Calculated properties

alpha-Al2O3 in #167, Be-for-Al substitution, q = 0, S = 1/2, approximately C1 symmetry
functional: PBEsol on HSE06 geometries
spin population summed over all Al atoms: -0.01 electrons
spin population summed over all Be atoms: 0.00 electrons
spin population summed over all O atoms: 1.01 electrons

wurtzite AlN, Y–Zr defect pair (Y_Al–Zr_Al), net charge -1, S = 1 spin state, roughly Cs-symmetric
functional: r2SCAN on HSE06 geometries
remark: sensitive to the k-mesh
spin population summed over all Al atoms: 0.29 electrons
spin population summed over all N atoms: 0.48 electrons
spin population summed over all Y atoms: 0.34 electrons
spin population summed over all Zr atoms: 0.89 electrons